tetragonal ordered NaI$_{0.5}$Cl$_{0.5}$ (space group P4/mmm, tetragonal)
functional: GGA-PBEsol
remark: doubtful: the cell and its end members may not have kept one structure
alloy formation enthalpy from the Fm-3m parent compounds NaCl and NaI: 62.53 meV per atom